At the vdW-DF-cx level, neutral antisite selenium on the tin sublattice in SnGeSSe₃ in C2/m, No. 12 (24-atom cell, from the pure elements) (remark: doubtful: it includes the strain energy of another functional's geometry) shows a formation enthalpy of 1.80 eV.
At the DFT (PBEsol) level, Al₅Rh₂Hf in I4/mmm, No. 139 shows an elastic modulus C33 of 210.8 GPa, an elastic modulus C44 of 94.99 GPa, a Poisson's ratio (Voigt–Reuss–Hill average) of 0.239, a polycrystalline longitudinal elastic wave velocity v_l of 5.932 km s⁻¹, a speed of sound (shear waves, polycrystal) of 3.474 km s⁻¹ and an elastic-constant Debye temperature T_D of 463.1 K.
At the DFT (r2SCAN) level, AuPtCuCa₆ in P312, No. 149 shows a mass density of 3.914 g/cc, a mean nearest-neighbor separation of 2.859 Å, a cell parameter a of 7.125 Å, a c of 6.718 Å, an average distance from Pt to its 6 nearest neighbors of 2.838 Å and an average distance from Cu to its 6 nearest neighbors of 2.903 Å.
At the DFT (LDA) level, a cadmium dopant on a silicon site in silica (SiO₂) in I-42d, No. 122 (1 in 16) (remark: doubtful: it includes the strain energy of another functional's geometry) shows a substitutional energy of 11.16 eV.
According to DFT (r2SCAN), the (001) surface of Au8AgIn2 in Immm (17.7 Å film) has a computed band-gap energy of 0.00 eV.
According to DFT (r2SCAN), Fe2PdNi in I4/mmm has a near-Fermi-level density of states (DOS, window half-width ≈ 0.2 eV) of 0.598 states/eV per atom, an average Fermi velocity of 4.982 10⁵ m/s, an electron spin polarization in an energy window around E_F of -55.92 %, a shear modulus (VRH average) of 67.91 GPa, a Hill Young's modulus E_H of 181.4 GPa and an elastic modulus C11 of 219.9 GPa.
According to DFT (PBEsol), the (10-11) Zn₆Mg₆Ca surface in P6/mmm, No. 191 (8.4 Å film) has a workfunction of 3.83 eV.
According to hybrid DFT (HSE06), the (100) HgMgS₂ surface in Pna2₁, No. 33 (14.2 Å film) has a computed minimum direct band gap of 2.541 eV.
According to hybrid DFT (HSE06), the (010) InZnAgTe₃ surface in Cm, No. 8 (6.7 Å film) has a mean nearest-neighbor separation of 2.671 Å, a film thickness measured between the outermost atomic centers of 5.059 Å and a smallest interatomic separation of 2.575 Å.
At the DFT (PBEsol) level, neutral antisite antimony on the tellurium sublattice (3-fold site) in a sheet of Bi₂Sb₂Se₃Te₃ (20-atom cell) shows a computed largest spacing between adjacent energy levels near the Fermi level of 0.208 eV and a computed energy gap between occupied and unoccupied states of 0.000 eV.
At the DFT (r2SCAN) level, the (110) Pt₃Rh surface in P4/mmm, No. 123 (7.8 Å film) shows a workfunction of 5.55 eV.
At the DFT (PBEsol) level, ZnMgO₂ in I-42d, No. 122 (under +0.75% of biaxial strain in the (001) plane) shows a cell parameter a of 4.576 Å and a c of 9.089 Å.
According to hybrid DFT (HSE06), a sheet of MoSeTe in P63mc (2 layers) (remark: doubtful) has an E_vac − E_VBM of 5.91 eV.
According to hybrid DFT (HSE06), an yttrium dopant on a scandium site (site 1 of 4) in InSc₇N₈ in P4/mmm, No. 123 (14.3% Y) has a cell parameter a of 3.230 Å, a c of 18.27 Å, a mean distance between the dopant and its 6 nearest neighbours of 2.338 Å and a relative change in volume per atom of 3.852 %.
According to DFT (r2SCAN), a tungsten dopant on a titanium site in titanium monosulfide (TiS) in P-6m2, No. 187 (1 in 18) has a substitutional energy of 3.07 eV.
According to MACE-MPA-0 (machine-learned potential), B₃AlNP₃ in Amm2, No. 38 has a shear modulus (VRH average) of 71.49 GPa, a Hill Young's modulus E_H of 178.1 GPa, a Poisson's ratio (Voigt–Reuss–Hill average) of 0.246, a hardness (Vickers, empirical estimate) of 10.79 GPa, a polycrystalline longitudinal elastic wave velocity v_l of 8.562 km s⁻¹ and a speed of sound (shear waves, polycrystal) of 4.970 km s⁻¹.